Relaxed structures from a DFT study of these cases:
- C on N's site with added H near the interface of Al2O3 on GaN(0001)
- C on N's site near the interface of Al2O3 on GaN(0001)

They can include metastable forms and reference structures, such as a clean host or a free molecule. Learned potentials proposed many of the starting structures, and made any amorphous part.

A periodic cell (Al52CGa75H5N74O79), relaxed in r2SCAN:
286
Lattice="11.4785 0 0 -0.4415 11.47 0 -0.3313 -0.3754 23.6772" pbc="T T T"
N 7.859 5.492 0.033
N 0.792 10.088 0.028
N 8.736 2.452 0.105
N 2.53 3.992 0.062
N 10.943 4.778 0.102
N 6.96 8.551 0.147
N 6.538 0.168 0.231
N 0.335 1.683 0.189
N 4.752 6.256 0.155
N 1.682 7.056 0.234
N 3.905 9.364 0.181
N 10.037 7.829 0.28
N 9.153 10.886 0.282
Ga 5.158 1.479 0.672
Ga 2.159 2.187 0.698
Ga 7.353 3.734 0.67
Ga 4.312 4.463 0.743
Ga 2.542 10.619 0.745
Ga 8.298 0.729 0.849
Ga 10.471 3.004 0.762
Ga 1.219 5.225 0.759
Ga 9.575 6 0.794
Ga 6.556 6.746 0.767
Ga 3.487 7.567 0.796
Ga 0.335 8.355 0.812
Ga 5.666 9.824 0.826
Ga 10.965 11.333 0.796
Ga 8.681 9.08 0.883
N 5.182 1.437 2.663
N 2.114 2.191 2.67
N 10.498 2.966 2.714
N 7.394 3.726 2.671
N 4.307 4.486 2.707
N 1.218 5.216 2.689
N 9.614 6.013 2.746
N 6.534 6.785 2.727
N 3.444 7.551 2.724
N 0.347 8.323 2.738
N 2.536 10.608 2.714
N 10.952 11.37 2.739
N 8.285 0.69 2.776
N 8.72 9.09 2.805
N 5.645 9.851 2.762
Ga 3.43 0.924 3.344
Ga 5.639 3.211 3.329
Ga 2.55 3.967 3.349
Ga 1.663 6.984 3.304
Ga 6.505 0.182 3.367
Ga 0.352 1.695 3.355
Ga 8.724 2.482 3.368
Ga 10.94 4.743 3.375
Ga 7.842 5.496 3.356
Ga 4.765 6.271 3.352
Ga 10.059 7.803 3.385
Ga 6.954 8.566 3.405
Ga 3.869 9.339 3.373
Ga 0.784 10.098 3.403
Ga 9.176 10.883 3.398
H 1.899 8.156 4.994
N 6.521 0.188 5.317
N 3.419 0.933 5.306
N 0.347 1.705 5.314
N 8.745 2.477 5.325
N 5.645 3.218 5.291
N 2.54 3.999 5.313
N 10.955 4.762 5.332
N 7.861 5.508 5.309
N 4.811 6.271 5.309
C 1.689 7.126 5.303
N 10.01 7.816 5.339
N 6.955 8.592 5.348
N 3.877 9.352 5.334
N 9.181 10.89 5.347
N 0.762 10.107 5.358
Ga 5.183 1.445 5.949
Ga 4.324 4.496 5.924
Ga 11.386 -0.067 5.994
Ga 8.289 0.691 5.963
Ga 2.104 2.211 5.971
Ga 10.514 2.976 5.976
Ga 7.407 3.736 5.952
Ga 1.232 5.291 5.978
Ga 9.612 6.023 5.965
Ga 6.561 6.792 5.955
Ga 3.526 7.531 6.01
Ga 8.719 9.108 5.98
Ga 5.634 9.881 5.963
Ga 2.538 10.623 5.983
Ga 0.24 8.333 6.058
N 8.295 0.678 7.917
N 5.175 1.454 7.897
N 2.098 2.21 7.933
N 10.522 2.964 7.938
N 7.415 3.743 7.902
N 4.319 4.517 7.87
N 9.611 6.028 7.918
N 6.552 6.817 7.901
N 3.454 7.58 7.945
N 8.761 9.1 7.931
N 5.635 9.891 7.912
N 2.531 10.632 7.932
N -0.076 -0.083 7.952
N 1.224 5.278 7.951
N 0.327 8.329 7.99
Ga 8.741 2.46 8.542
Ga 5.636 3.236 8.506
Ga 2.574 3.989 8.539
Ga 4.787 6.296 8.511
Ga 6.976 8.623 8.524
Ga 6.515 0.211 8.56
Ga 3.422 0.939 8.584
Ga 0.35 1.681 8.629
Ga 10.912 4.76 8.578
Ga 7.849 5.529 8.563
Ga 1.683 7.071 8.577
Ga 10.048 7.793 8.612
Ga 3.87 9.378 8.556
Ga 0.787 10.102 8.63
Ga 9.194 10.888 8.584
N 5.633 3.259 10.433
N 4.789 6.323 10.428
N 6.49 0.257 10.508
N 3.399 0.934 10.54
N 8.743 2.46 10.479
N 2.602 3.984 10.502
N 7.819 5.536 10.525
N 6.989 8.671 10.456
N 3.856 9.386 10.493
N 9.218 10.894 10.531
N 0.347 1.644 10.627
N 10.88 4.752 10.553
N 1.701 7.039 10.564
N 10.065 7.758 10.559
N 0.802 10.031 10.591
Ga 1.228 5.226 11.004
Ga 10.477 2.937 11.141
Ga 7.393 3.723 11.052
Ga 4.378 4.56 11.076
Ga 6.518 6.872 11.08
Ga 3.494 7.594 11.091
Ga 8.771 9.12 11.104
Ga 5.636 9.931 11.068
Ga 8.282 0.678 11.18
Ga 5.147 1.527 11.172
Ga 2.124 2.222 11.202
Ga 2.54 10.622 11.215
Ga 9.537 6.022 11.283
Ga 0.341 8.246 11.258
Ga -0.511 11.282 11.306
H 8.318 0.628 12.714
O 1.103 5.037 12.835
O 6.59 7.389 12.843
O 4.788 1.945 12.946
O 7.317 3.373 12.876
O 4.772 4.783 12.919
O 3.886 7.515 12.893
O 9.074 8.974 12.933
O 5.345 10.002 12.884
O 1.837 2.462 13.042
O 10.395 3.01 13.08
O 9.036 6.135 13.139
O -0.249 10.72 13.101
O 2.56 10.843 13.098
O 0.226 7.863 13.168
Al 5.604 3.315 13.746
Al 8.147 7.679 13.672
Al 0.51 3.598 13.789
Al 5.301 8.387 13.811
Al 8.729 2.905 13.885
Al 4.029 6.072 13.919
Al 0.838 6.386 13.938
Al 4.171 10.896 13.94
Al 10.572 9.212 14.075
Al 1.134 11.149 14.311
Al 2.844 2.409 14.523
O 8.651 1.334 14.753
O -0.289 5.238 14.826
O 2.428 6.203 14.76
Al 9.34 5.737 14.917
O 6.966 8.626 14.86
O 5.53 0.476 15.013
O 4.118 3.605 14.996
O 4.252 9.424 14.974
O 5.083 6.86 15.066
O 9.646 7.627 15.106
O 0.416 0.793 15.176
O 3.038 0.755 15.224
O 6.647 2.981 15.228
O 8.975 4.019 15.184
O 0.713 9.635 15.235
O 9.443 10.25 15.226
Al 10.143 0.508 15.371
O 1.359 3.155 15.357
Al 7.02 1.179 15.593
O 7.529 5.945 15.656
Al 7.96 9.645 15.949
Al 6.501 7.321 16.13
Al 7.458 4.224 16.289
Al 4.494 0.847 16.5
Al 2.422 6.499 16.507
Al 0.625 1.982 16.634
Al -0.155 5.07 16.629
O 7.249 11.098 16.561
Al 4.341 3.968 16.725
Al 4.071 9.163 16.663
O 10.323 1.45 16.843
O 2.587 8.223 16.846
O 0.745 6.508 16.895
Al 0.976 9.104 16.891
O 9.732 5.826 16.961
Al 9.619 7.612 17.023
O 7.969 8.274 17.088
O 6.142 1.446 17.209
O 3.809 2.374 17.281
O 5.918 4.529 17.369
O 3.225 5.219 17.414
O 5.327 8.059 17.351
O 10.766 8.905 17.436
O -0.002 3.563 17.508
O 3.975 10.758 17.459
O 8.499 3.822 17.773
Al 9.549 2.458 18.03
Al 7.138 0.371 18.081
O 1.502 1.397 18.118
O 1.553 9.859 18.474
Al 9.057 5.362 18.696
O 8.486 1.189 18.762
Al 3.3 2.322 18.971
O 9.694 7.223 19.003
Al 5.068 7.679 19.065
Al 10.265 9.307 19.117
Al 1.528 -0.018 19.206
Al 5.889 4.639 19.198
O 5.901 10.796 19.253
O -0.635 11.023 19.31
Al 0.308 3.468 19.381
O 2.134 3.678 19.35
Al 2.923 5.323 19.371
O 4.644 6.013 19.422
O 3.742 8.814 19.423
O 8.675 10.124 19.352
Al 4.086 10.655 19.358
O 10.557 2.199 19.5
O 10.7 4.958 19.454
O 1.669 6.644 19.457
O 3.39 0.604 19.595
Al 1.938 8.449 19.648
Al 9.857 0.502 19.68
O 4.807 3.269 19.666
O 7.531 5.212 19.701
Al -0.199 6.668 19.816
O 6.495 8.096 19.936
Al 7.108 9.689 19.865
O 0.11 8.505 20.077
O 1.576 -0.278 21.136
O 6.725 2.072 21.338
O 0.532 3.619 21.304
O 3.04 5.134 21.297
O 3.975 10.622 21.322
O 9.32 0.627 21.412
O 3.404 2.28 21.543
O 5.803 4.764 21.523
O 2.036 8.652 21.468
Al 5.237 2.932 21.551
O 8.951 3.85 21.569
Al 7.598 5.129 21.646
O 10.779 6.318 21.554
O 7.236 9.759 21.636
Al 3.162 0.454 21.678
O 8.014 6.918 21.721
O 4.825 7.64 21.738
O 10.019 9.262 21.734
Al 0.471 9.593 21.761
Al 8.34 2.127 21.895
Al 2.233 3.636 21.853
Al 10.598 4.514 21.897
Al 6.626 8.068 21.887
Al 4.477 5.891 21.972
Al 3.662 9.004 22.006
Al 9.621 7.524 22.134
Al 8.759 10.476 22.142
H -0.017 1.285 22.844
H 6.242 -0.236 22.887
H 1.349 6.713 22.891
N 5.259 2.858 23.645
N 3.091 0.504 23.651

A periodic cell (Al52CGa75H5N74O79), relaxed in r2SCAN:
286
Lattice="11.4785 0 0 -0.4415 11.47 0 -0.3313 -0.3754 23.6772" pbc="T T T"
N 7.877 5.501 0.035
N 0.803 10.098 0.022
N 8.752 2.462 0.106
N 2.54 4.005 0.068
N 10.963 4.79 0.114
N 4.769 6.262 0.148
N 6.975 8.558 0.146
N 6.553 0.18 0.225
N 0.346 1.693 0.187
N 1.699 7.068 0.234
N 3.921 9.38 0.169
N 10.054 7.836 0.283
N 9.165 10.893 0.281
Ga 5.171 1.488 0.669
Ga 2.169 2.198 0.699
Ga 7.367 3.743 0.671
Ga 4.324 4.471 0.742
Ga 2.554 10.632 0.734
Ga 8.312 0.738 0.848
Ga 10.486 3.015 0.766
Ga 1.237 5.241 0.78
Ga 9.592 6.009 0.803
Ga 6.571 6.752 0.765
Ga 3.51 7.582 0.772
Ga 0.352 8.368 0.812
Ga 5.683 9.836 0.817
Ga 10.976 11.343 0.794
Ga 8.696 9.087 0.882
N 5.195 1.447 2.659
N 2.121 2.203 2.669
N 10.514 2.979 2.719
N 7.408 3.736 2.672
N 4.317 4.492 2.706
N 1.249 5.264 2.715
N 6.552 6.789 2.725
N 3.499 7.58 2.7
N 0.375 8.341 2.741
N 2.549 10.626 2.7
N 10.962 11.38 2.737
N 8.298 0.699 2.775
N 9.635 6.023 2.757
N 8.736 9.096 2.805
N 5.665 9.864 2.754
Ga 3.441 0.939 3.338
Ga 5.651 3.22 3.329
Ga 4.785 6.272 3.344
Ga 1.751 7.063 3.293
Ga 6.518 0.192 3.364
Ga 0.362 1.701 3.358
Ga 8.737 2.491 3.369
Ga 2.557 3.978 3.358
Ga 10.966 4.751 3.389
Ga 7.86 5.504 3.361
Ga 10.079 7.817 3.391
Ga 6.967 8.572 3.4
Ga 3.885 9.368 3.356
Ga 0.803 10.115 3.4
Ga 9.188 10.89 3.398
H 0.6 6.758 4.886
N 6.514 0.177 5.314
N 3.433 0.924 5.298
N 0.344 1.702 5.318
N 8.736 2.466 5.326
N 5.651 3.223 5.291
N 2.557 3.937 5.32
N 7.854 5.521 5.314
N 4.75 6.287 5.3
C 1.573 7.01 5.321
N 6.956 8.588 5.342
N 3.857 9.348 5.309
N 0.773 10.15 5.347
N 9.178 10.885 5.347
N 10.947 4.736 5.352
N 10.059 7.828 5.351
Ga 5.188 1.447 5.946
Ga 4.318 4.491 5.923
Ga 6.525 6.794 5.946
Ga 3.407 7.558 5.923
Ga 11.377 -0.062 5.998
Ga 8.281 0.68 5.963
Ga 2.109 2.173 5.978
Ga 10.499 2.961 5.982
Ga 7.41 3.74 5.952
Ga 9.619 6.03 5.974
Ga 8.731 9.095 5.975
Ga 5.624 9.865 5.954
Ga 2.544 10.627 5.972
Ga 1.256 5.176 6.056
Ga 0.328 8.408 6.059
N 8.284 0.665 7.916
N 5.17 1.448 7.894
N 2.093 2.188 7.941
N 10.51 2.946 7.946
N 7.412 3.737 7.903
N 4.308 4.505 7.869
N 9.604 6.021 7.925
N 6.531 6.811 7.891
N 3.405 7.564 7.878
N 8.753 9.091 7.927
N 5.619 9.876 7.902
N 2.525 10.624 7.923
N -0.084 -0.092 7.956
N 1.211 5.229 8.012
N 0.327 8.331 7.993
Ga 8.73 2.446 8.546
Ga 5.633 3.231 8.504
Ga 4.755 6.297 8.48
Ga 6.966 8.614 8.514
Ga 3.85 9.352 8.533
Ga 6.503 0.197 8.554
Ga 3.422 0.923 8.587
Ga 0.343 1.669 8.637
Ga 2.577 3.958 8.566
Ga 10.889 4.739 8.598
Ga 7.835 5.527 8.558
Ga 1.662 7.049 8.575
Ga 10.046 7.789 8.603
Ga 0.784 10.099 8.639
Ga 9.185 10.878 8.583
N 5.629 3.253 10.431
N 4.772 6.32 10.405
N 6.981 8.665 10.446
N 6.48 0.246 10.501
N 3.397 0.921 10.543
N 8.734 2.448 10.484
N 2.602 3.967 10.521
N 7.807 5.533 10.521
N 3.845 9.369 10.476
N 9.211 10.886 10.531
N 0.342 1.635 10.634
N 10.866 4.741 10.569
N 1.69 7.027 10.563
N 10.058 7.752 10.553
N 0.798 10.025 10.595
Ga 1.22 5.212 11.005
Ga 10.469 2.925 11.15
Ga 7.389 3.718 11.051
Ga 4.377 4.557 11.072
Ga 6.502 6.868 11.068
Ga 3.481 7.583 11.088
Ga 8.764 9.111 11.098
Ga 5.624 9.919 11.056
Ga 8.271 0.665 11.181
Ga 5.144 1.521 11.17
Ga 2.122 2.207 11.214
Ga 2.537 10.61 11.214
Ga 9.526 6.018 11.282
Ga 0.333 8.237 11.255
Ga -0.519 11.273 11.308
H 8.294 0.608 12.714
O 1.105 5.03 12.838
O 6.579 7.387 12.832
O 4.791 1.942 12.945
O 7.317 3.374 12.876
O 4.776 4.784 12.913
O 3.877 7.506 12.889
O 9.068 8.968 12.927
O 5.331 9.996 12.873
O 1.833 2.452 13.052
O 10.394 3.003 13.087
O 9.027 6.133 13.139
O -0.255 10.714 13.102
O 2.557 10.841 13.097
O 0.223 7.858 13.165
Al 5.605 3.315 13.743
Al 8.136 7.675 13.663
Al 0.508 3.593 13.793
Al 5.292 8.382 13.804
Al 8.726 2.907 13.888
Al 4.025 6.066 13.919
Al 0.838 6.382 13.936
Al 4.169 10.896 13.937
Al 10.567 9.204 14.073
Al 1.131 11.148 14.306
Al 2.843 2.41 14.531
O 8.652 1.334 14.75
O -0.29 5.239 14.826
O 2.425 6.203 14.764
Al 9.34 5.741 14.916
O 6.964 8.623 14.854
O 5.533 0.473 15.01
O 4.118 3.611 14.994
O 4.25 9.422 14.971
O 5.081 6.858 15.062
O 9.652 7.629 15.104
O 0.416 0.794 15.171
O 3.041 0.756 15.226
O 6.649 2.983 15.227
O 8.978 4.02 15.187
O 0.716 9.636 15.234
O 9.442 10.248 15.221
Al 10.143 0.505 15.366
O 1.357 3.157 15.364
Al 7.022 1.178 15.589
O 7.529 5.946 15.65
Al 7.958 9.643 15.944
Al 6.5 7.32 16.125
Al 7.463 4.225 16.29
Al 4.498 0.847 16.498
Al 2.42 6.497 16.511
Al 0.623 1.976 16.633
Al -0.16 5.064 16.629
O 7.253 11.098 16.558
Al 4.349 3.972 16.724
Al 4.071 9.162 16.661
O 10.324 1.439 16.843
O 2.585 8.223 16.849
O 0.747 6.491 16.912
Al 0.981 9.117 16.891
O 9.73 5.83 16.96
Al 9.625 7.617 17.02
O 7.972 8.274 17.083
O 6.147 1.446 17.206
O 3.816 2.378 17.278
O 5.328 8.059 17.348
O 5.925 4.533 17.369
O 3.236 5.224 17.416
O 10.773 8.909 17.435
O -0.02 3.553 17.507
O 3.978 10.759 17.456
O 8.505 3.824 17.774
Al 9.565 2.465 18.026
Al 7.149 0.377 18.078
O 1.505 1.398 18.112
O 1.562 9.867 18.474
Al 9.065 5.366 18.694
O 8.495 1.196 18.761
Al 3.311 2.331 18.97
O 9.703 7.23 19.002
Al 5.077 7.684 19.064
Al 10.271 9.308 19.118
Al 1.533 -0.011 19.205
Al 5.9 4.644 19.198
O 5.908 10.803 19.249
O 2.139 3.683 19.343
O 8.681 10.13 19.348
O -0.628 11.024 19.312
Al 0.314 3.472 19.383
O 10.712 4.965 19.448
Al 2.932 5.327 19.37
O 4.654 6.018 19.426
O 3.752 8.82 19.424
Al 4.093 10.663 19.354
O 10.566 2.201 19.505
O 1.681 6.65 19.459
O 3.398 0.614 19.592
Al 1.948 8.454 19.646
Al 9.864 0.506 19.677
O 4.817 3.275 19.666
O 7.542 5.217 19.702
Al -0.188 6.672 19.811
O 6.506 8.101 19.933
Al 7.114 9.696 19.863
O 0.12 8.509 20.076
O 1.586 -0.268 21.134
O 6.739 2.082 21.339
O 0.543 3.627 21.306
O 3.052 5.139 21.295
O 3.986 10.635 21.315
O 9.328 0.632 21.411
O 3.414 2.291 21.544
O 5.818 4.77 21.522
O 2.046 8.662 21.465
Al 5.25 2.94 21.552
O 8.968 3.859 21.573
Al 7.613 5.135 21.646
O 10.792 6.323 21.553
O 7.243 9.765 21.633
Al 3.172 0.465 21.673
O 8.027 6.924 21.721
O 4.838 7.648 21.735
O 10.028 9.267 21.731
Al 0.481 9.602 21.756
Al 8.355 2.135 21.895
Al 2.243 3.645 21.859
Al 10.614 4.523 21.909
Al 6.639 8.074 21.884
Al 4.491 5.897 21.963
Al 3.675 9.015 21.994
Al 9.635 7.529 22.135
Al 8.768 10.481 22.14
H -0.006 1.297 22.843
H 6.258 -0.222 22.881
H 1.358 6.717 22.891
N 3.103 0.517 23.646
N 5.273 2.868 23.644

A periodic cell (Al52CGa75H5N74O79, charge +1, net moment 1 μB), relaxed in r2SCAN:
286
Lattice="11.4785 0 0 -0.4415 11.47 0 -0.3313 -0.3754 23.6772" pbc="T T T"
N 7.87 5.5 0.037
N 0.797 10.099 0.023
N 8.745 2.463 0.106
N 2.533 4.006 0.066
N 10.955 4.79 0.111
N 4.763 6.262 0.147
N 6.968 8.557 0.147
N 6.545 0.181 0.224
N 0.34 1.694 0.186
N 1.693 7.069 0.234
N 3.914 9.381 0.166
N 10.045 7.836 0.284
N 9.158 10.893 0.28
Ga 5.163 1.489 0.661
Ga 2.162 2.199 0.69
Ga 7.359 3.742 0.664
Ga 4.316 4.471 0.734
Ga 2.548 10.633 0.725
Ga 8.305 0.738 0.841
Ga 10.478 3.016 0.757
Ga 1.228 5.242 0.77
Ga 9.584 6.008 0.795
Ga 6.564 6.752 0.758
Ga 3.506 7.584 0.762
Ga 0.343 8.369 0.8
Ga 5.676 9.836 0.809
Ga 10.969 11.343 0.786
Ga 8.688 9.088 0.876
N 5.189 1.446 2.659
N 2.115 2.206 2.668
N 10.508 2.978 2.717
N 7.402 3.733 2.672
N 4.311 4.492 2.705
N 1.243 5.268 2.716
N 6.546 6.788 2.724
N 3.495 7.581 2.697
N 0.366 8.342 2.736
N 2.543 10.626 2.699
N 10.956 11.379 2.735
N 8.293 0.698 2.773
N 9.629 6.02 2.756
N 8.731 9.095 2.804
N 5.66 9.864 2.751
Ga 3.436 0.939 3.33
Ga 5.646 3.218 3.322
Ga 4.781 6.27 3.336
Ga 1.746 7.074 3.27
Ga 3.883 9.37 3.349
Ga 6.513 0.191 3.358
Ga 0.357 1.701 3.352
Ga 8.731 2.489 3.363
Ga 2.552 3.98 3.351
Ga 10.959 4.748 3.382
Ga 7.854 5.5 3.355
Ga 10.071 7.813 3.38
Ga 6.962 8.57 3.392
Ga 0.798 10.116 3.391
Ga 9.182 10.889 3.391
H 0.628 6.687 4.847
N 6.508 0.175 5.311
N 3.425 0.926 5.295
N 0.34 1.696 5.316
N 8.73 2.462 5.323
N 5.643 3.221 5.288
N 2.547 3.948 5.319
N 7.847 5.516 5.311
N 4.747 6.283 5.296
C 1.565 7.01 5.316
N 10.054 7.819 5.346
N 6.953 8.584 5.338
N 3.85 9.345 5.306
N 0.768 10.137 5.343
N 9.175 10.88 5.343
N 10.942 4.731 5.351
Ga 5.182 1.446 5.945
Ga 4.312 4.491 5.924
Ga 6.521 6.792 5.946
Ga 3.408 7.554 5.921
Ga 11.368 -0.065 6
Ga 8.273 0.678 5.962
Ga 2.1 2.174 5.98
Ga 10.489 2.954 5.985
Ga 7.402 3.737 5.951
Ga 9.607 6.022 5.976
Ga 8.722 9.096 5.975
Ga 5.618 9.864 5.953
Ga 2.537 10.627 5.972
Ga 1.235 5.165 6.078
Ga 0.303 8.403 6.059
N 8.282 0.659 7.912
N 5.167 1.444 7.89
N 2.089 2.186 7.939
N 10.507 2.941 7.945
N 7.409 3.732 7.899
N 4.303 4.501 7.867
N 9.6 6.014 7.924
N 6.527 6.806 7.888
N 3.399 7.559 7.873
N 8.751 9.085 7.923
N 5.615 9.871 7.897
N 2.521 10.62 7.92
N -0.086 -0.098 7.952
N 1.204 5.225 8.017
N 0.322 8.324 7.986
Ga 8.726 2.439 8.549
Ga 5.631 3.226 8.506
Ga 4.753 6.293 8.484
Ga 6.963 8.607 8.517
Ga 3.849 9.347 8.535
Ga 6.5 0.192 8.556
Ga 3.421 0.919 8.59
Ga 0.341 1.664 8.645
Ga 2.579 3.952 8.575
Ga 10.881 4.732 8.609
Ga 7.83 5.52 8.563
Ga 1.661 7.045 8.585
Ga 10.041 7.779 8.61
Ga 0.783 10.093 8.643
Ga 9.183 10.872 8.587
N 5.626 3.248 10.427
N 4.769 6.316 10.404
N 6.978 8.661 10.444
N 6.478 0.242 10.497
N 3.393 0.917 10.54
N 8.732 2.441 10.483
N 2.599 3.963 10.522
N 7.804 5.528 10.521
N 3.842 9.364 10.472
N 9.21 10.879 10.528
N 0.34 1.63 10.634
N 10.861 4.735 10.572
N 1.687 7.023 10.561
N 10.056 7.745 10.553
N 0.795 10.017 10.593
Ga 1.216 5.207 11.012
Ga 7.385 3.714 11.054
Ga 4.375 4.553 11.078
Ga 6.499 6.864 11.075
Ga 3.478 7.58 11.093
Ga 8.759 9.107 11.105
Ga 5.62 9.917 11.062
Ga 8.266 0.661 11.184
Ga 5.141 1.517 11.172
Ga 2.119 2.202 11.222
Ga 10.464 2.919 11.16
Ga 2.534 10.605 11.219
Ga 9.521 6.013 11.293
Ga 0.328 8.232 11.266
Ga -0.522 11.269 11.316
H 8.297 0.587 12.716
O 1.102 5.029 12.84
O 6.579 7.39 12.833
O 4.786 1.941 12.94
O 7.314 3.365 12.873
O 4.78 4.783 12.911
O 3.877 7.504 12.888
O 9.068 8.962 12.927
O 5.323 9.997 12.873
O 1.827 2.45 13.052
O 10.389 3.001 13.087
O 9.025 6.129 13.14
O -0.256 10.711 13.101
O 2.551 10.835 13.093
O 0.222 7.853 13.164
Al 5.601 3.31 13.746
Al 8.134 7.672 13.672
Al 0.502 3.595 13.8
Al 5.29 8.385 13.81
Al 8.72 2.906 13.895
Al 4.027 6.063 13.921
Al 0.838 6.38 13.944
Al 4.16 10.9 13.942
Al 10.564 9.201 14.083
Al 1.129 11.142 14.313
Al 2.837 2.405 14.534
O 8.65 1.329 14.745
O -0.291 5.232 14.827
O 2.428 6.198 14.762
Al 9.339 5.738 14.921
O 6.96 8.625 14.854
O 5.534 0.476 15.008
O 4.115 3.608 14.988
O 4.246 9.424 14.972
O 5.08 6.86 15.061
O 9.648 7.628 15.102
O 3.045 0.745 15.215
O 0.416 0.786 15.181
O 6.651 2.982 15.223
O 8.975 4.02 15.19
O 0.708 9.624 15.23
O 9.438 10.248 15.221
Al 10.141 0.505 15.372
O 1.356 3.151 15.364
Al 7.023 1.176 15.591
O 7.528 5.948 15.648
Al 7.954 9.646 15.946
Al 6.498 7.321 16.129
Al 7.458 4.227 16.289
Al 4.5 0.847 16.498
Al 2.422 6.501 16.509
Al 0.619 1.983 16.638
Al -0.156 5.074 16.633
O 7.251 11.101 16.561
Al 4.34 3.972 16.72
Al 4.07 9.166 16.662
O 10.319 1.455 16.84
O 2.589 8.224 16.849
O 0.742 6.515 16.889
Al 0.974 9.1 16.889
O 9.73 5.831 16.96
Al 9.618 7.617 17.023
O 7.966 8.275 17.084
O 6.144 1.45 17.205
O 3.808 2.376 17.268
O 5.325 8.06 17.349
O 5.917 4.536 17.361
O 3.225 5.221 17.415
O 10.764 8.91 17.434
O -0.006 3.567 17.511
O 3.976 10.761 17.458
O 8.497 3.828 17.774
Al 9.548 2.465 18.031
Al 7.14 0.378 18.08
O 1.508 1.405 18.119
O 1.555 9.863 18.471
Al 9.058 5.367 18.696
O 8.487 1.195 18.765
Al 3.291 2.325 18.956
O 9.695 7.228 19.003
Al 5.071 7.684 19.064
Al 10.267 9.314 19.114
Al 1.53 -0.014 19.203
Al 5.89 4.642 19.189
O 5.903 10.803 19.251
O -0.632 11.029 19.307
Al 0.307 3.473 19.383
O 2.133 3.683 19.354
Al 2.924 5.328 19.369
O 4.646 6.017 19.427
O 3.747 8.821 19.431
O 8.679 10.13 19.357
Al 4.09 10.664 19.355
O 10.558 2.204 19.502
O 10.701 4.964 19.46
O 1.669 6.65 19.453
O 3.392 0.613 19.595
Al 1.941 8.453 19.644
Al 9.859 0.508 19.678
O 4.807 3.274 19.66
O 7.531 5.216 19.701
Al -0.197 6.674 19.814
O 6.5 8.101 19.935
Al 7.109 9.696 19.863
O 0.111 8.513 20.077
O 1.579 -0.27 21.134
O 6.729 2.078 21.343
O 0.534 3.621 21.31
O 3.041 5.144 21.297
O 3.982 10.637 21.318
O 9.325 0.635 21.414
Al 5.24 2.938 21.537
O 5.809 4.766 21.525
O 2.038 8.658 21.466
O 3.41 2.291 21.55
O 8.958 3.859 21.574
Al 7.603 5.133 21.636
O 10.788 6.326 21.558
O 7.237 9.765 21.636
Al 3.166 0.466 21.665
O 8.02 6.922 21.723
O 4.832 7.647 21.739
O 10.023 9.267 21.739
Al 0.474 9.6 21.75
Al 2.236 3.645 21.849
Al 8.346 2.135 21.89
Al 10.604 4.523 21.897
Al 6.633 8.073 21.879
Al 4.484 5.897 21.957
Al 3.669 9.014 21.985
Al 9.627 7.53 22.132
Al 8.762 10.482 22.136
H -0.013 1.298 22.842
H 6.249 -0.22 22.88
H 1.352 6.718 22.89
N 3.096 0.518 23.647
N 5.266 2.868 23.648
